{"formula": "Li6SbBi", "sg": "R-3m", "case": "Ge-for-Bi substitution, biaxial ε∥ = -0.5% in (0001) ({111} in cubic indices), 1/4 substitution", "xc": "DFT-PBE", "remark": "doubtful: it includes the strain energy of another functional's geometry", "substitution energy E_sub [eV]": 0.87}
{"formula": "Ba3TiO5", "sg": "I4/mcm", "xc": "DFT (LDA)", "computed bandgap [eV]": 2.68}